{"compound": "dangling bond on a twofold-coordinated N atom (two Si neighbors) close to the SiO2/Si3N4 interface", "system": "5.1 Å into the a-Si3N4 from interface 1", "method": "HSE", "remark": "one site in one model; this method missed its lab check", "transition level above valence band of amorphous Si3N4 (0/-1) [eV]": 1.28}